Fe2NaO5 in Cmcm, #63 by hybrid DFT (HSE06) => theoretical energy gap 1.25 eV
IrBa3O6 in P21/c, #14 by DFT (r2SCAN) => theoretical energy gap 0.84 eV
NaY3Fe4Sn12 in Pm-3n by DFT (r2SCAN) => theoretical energy gap 0.00 eV
Zr7O11NF9 in P3c1, #158 by hybrid DFT (HSE06) => theoretical energy gap 1.39 eV
ordered Na0.8Li0.2F in P3m1, #156 by r2SCAN+U => theoretical energy gap 5.99 eV
MgMo2O7 in Pa-3 by hybrid DFT (HSE06) => theoretical energy gap 5.13 eV
zinc oxide in F-43m, #216 by hybrid DFT (HSE06) => theoretical energy gap 2.40 eV; vs expt.: band gap 3.27 eV (zinc blende)
Fe3Cr5Ba in P4/nmm, #129 by DFT (r2SCAN) => theoretical energy gap 0.00 eV
AlFe2Sb in R-3m, #166 by r2SCAN+rVV10 => theoretical energy gap 0.00 eV
Mo2B2O9 in P21/c, #14 by hybrid DFT (HSE06) => theoretical energy gap 3.35 eV
Cr2La2B3 in Cm, #8 by DFT (r2SCAN) => theoretical energy gap 0.00 eV
TcMo5SrK9O24 in P1, #1 by hybrid DFT (HSE06) => theoretical energy gap 4.10 eV
boron subarsenide in R-3m, #166 by DFT (r2SCAN) => theoretical energy gap 2.88 eV; vs expt.: band gap 3.2 eV
mercuric iodide in P-3m1, #164 by hybrid DFT (HSE06) => theoretical energy gap 2.00 eV; vs expt.: HgI2 (tetragonal, P42/nmc): band gap 2.15 eV
Co3B7O13Br in Cc, #9 by hybrid DFT (HSE06) => theoretical energy gap 4.63 eV
Sr5Ba2Na2Si16 in P1, #1 by DFT (r2SCAN) => theoretical energy gap 1.02 eV
Al2GaScO6 in Pna21, #33 by DFT (r2SCAN) => theoretical energy gap 4.70 eV
carbon dioxide in C2, #5 by hybrid DFT (HSE06) => theoretical energy gap 7.30 eV
MgBe3O4 in Pmn21 by hybrid DFT (HSE06) => theoretical energy gap 7.75 eV
KCuCl3 in P42/mbc by r2SCAN+U => theoretical energy gap 0.70 eV
Ca5B3O9F in Cm, #8 by hybrid DFT (HSE06) => theoretical energy gap 6.04 eV
cadmium tin arsenide in R-3m, #166 by r2SCAN+rVV10 => theoretical energy gap 0.00 eV; vs expt.: CdSnAs2 (chalcopyrite, I-42d): band gap 0.26 eV (0 K)
Sr3YSb3 in R3, no spin by DFT (r2SCAN) => theoretical energy gap 0.99 eV
Ag2SrO2 in I41/amd, #141 by r2SCANh => theoretical energy gap 2.53 eV
AcBaGe3 in I-42d, #122 by hybrid DFT (HSE06) => theoretical energy gap 0.00 eV
Y2Co2Pd in I4/mmm by DFT (r2SCAN) => theoretical energy gap 0.00 eV
TiNi2BaO6 in P1, #1 by r2SCAN+U => theoretical energy gap 0.30 eV
MoCu6 in P-1, no spin by DFT (r2SCAN) => theoretical energy gap 0.00 eV
Zr2Fe13O20 in I-4, #82 by hybrid DFT (HSE06) => theoretical energy gap 1.33 eV
AgYO2 in P63/mmc, #194 by hybrid DFT (HSE06) => theoretical energy gap 3.85 eV
Al3LaTe6 in C2/m, #12 by r2SCAN+rVV10 => theoretical energy gap 1.17 eV
Ge5Si3O16 in Cmmm by G0W0 with spin-orbit coupling => theoretical energy gap 5.82 eV